Crystal & Symmetry & Case & Method & Remark & Result \\
\hline
Co$_5$CuNi & I4mm & - & HSE06 & - & net spin moment 1.44 Bohr magnetons per atom \\
GeMg$_4$O$_8$Si & F-43m & -0.75% equibiaxial strain in (001) & HSE06+BSE & - & real part of the complex refractive index at 589 nm with excitonic effects 1.782 \\
joséite-B (Bi$_4$STe$_2$) & - & same cell size and shape as Sb$_4$Te$_2$S & r2SCAN+D3(BJ) & - & bulk modulus B 51 GPa \\
Cl$_6$CoTi & R-3 & - & PBE0 & - & calculated band-gap energy 3.55 eV \\
In$_2$SeTe & Fmmm & -2.25% biaxial strain parallel to (010), zero out-of-plane strain & MACE-MPA-0 (machine-learned potential) & - & elastic strain energy 7.191 meV per atom; average in-plane normal stress (+ tensile, − compressive) -1.703 GPa \\
C$_2$H$_7$N$_3$Se$_2$ & P-1 & - & r2SCAN & doubtful & harmonic average of the effective mass of holes over crystal directions 2.763 m0 \\
AuCl3 & P21/c & at 8 GPa & HSE06+D3(BJ) & - & conduction-band effective mass 1.30 m0 \\
CaGa2Te4 & Cccm & - & r2SCAN & - & calculated band-gap energy 0.62 eV \\